Computed values

r2SCAN run on an O vacancy with added H near the interface of amorphous Al2O3 on amorphous SiO2, 5.2 Å into the amorphous Al2O3 from interface 1 (remark: one site in one model; the passivant doesn't stay bonded at the defect; includes a wider rearrangement of the stack; its depth differs with its charge; the same calculation in HSE06 missed its lab check) finished: (+3/+1) charge transition level above the a-Al2O3 VBM = 2.70 eV